DFT-LDA gives Cu_Cr in β-Cr2N (P-31m) (1 in every 18 substituted) a D(E) averaged from about 0.4 eV below to about 0.4 eV above EF of 1.018 states/eV per atom.